{"formula": "monoclinic BaCO3", "xc": "HSE06", "calculated energy band gap [eV]": 6.26}
{"formula": "GaSi2Se", "sg": "P-3m1", "xc": "HSE06", "calculated energy band gap [eV]": 1.43}
{"formula": "Be2B3C2N7", "sg": "P1", "xc": "HSE06", "calculated energy band gap [eV]": 3.77}
{"formula": "HfB2O5", "sg": "Pmn21", "xc": "HSE06", "calculated energy band gap [eV]": 5.92}